gaseous HfCl(NMe2)3 (name: chlorotris(dimethylamido)hafnium) was studied in G0W0@ωB97X-D3(BJ)//ωB97X-D3(BJ) (remark: not checked against measurements), where its IE of occupied level 1, numbered from the top with degenerate levels merged equals 8.5 eV, its IE of occupied level 2, numbered from the top with degenerate levels merged equals 10.9 eV, its IE of occupied level 3, numbered from the top with degenerate levels merged equals 11.2 eV, its IE of occupied level 4, numbered from the top with degenerate levels merged equals 11.5 eV, its IE of occupied level 5, numbered from the top with degenerate levels merged equals 12.0 eV and its IE of occupied level 6, numbered from the top with degenerate levels merged equals 13.2 eV.
Within r2SCAN, SiC (space group P63mc) (6H polytype) is found to have a Bader charge of C on the site beside 4 Si of -2.76 e and a Bader charge of Si on the site beside 4 C of 2.76 e.
The reaction Ga(OCH3)2* + F* + CH3OH(g) → Ga(OCH3)3* + HF(g) at a top Ga atom (originally bonded to 3 N and 3 F) on GaN(0001) with 75 % F coverage relative to top-layer Ga (1.40 nm² surface cell) was studied in ωB97M-V//r²SCAN+rVV10 (remark: not checked against measurements; a state may be metastable; the polar slab has an unscreened field), where its ΔE_uptake of the ligand equals -0.03 eV.
OH⁻-induced rupture of the Ge–Ge bond in the model germanium cluster GeH(GeH₃)(OH)-GeH₃ in water with N(CH₃)₄⁺ present (extra explicit H2O: 3, etchant: 1 mol/L, preassociated, mechanism: associative) was studied in ωB97M-V/SMD//B3LYP-D4 (remark: this method missed its lab check), where its ΔG(separated reactants → reactant complex) at 25 °C equals 8.5 kJ mol⁻¹, its free energy of TS1 (Ge–O formation with H transfer) relative to the isolated reactants at 25 °C equals 32.7 kJ mol⁻¹, its relative free energy ΔG of the adduct IM1 at 25 °C (separated reactants taken as zero) equals 21.9 kJ mol⁻¹, its Gibbs energy of the 2nd intermediate with respect to the infinitely separated reactants at 25 °C (bond ruptured, new group attached to the centre) equals 40.3 kJ mol⁻¹, its G_rel of the 3rd TS (H transfer, T = 25 °C, zero at separated reactants) equals 67.1 kJ mol⁻¹ and its product-complex free energy at 25 °C, referenced to the free reactants equals 1.3 kJ mol⁻¹.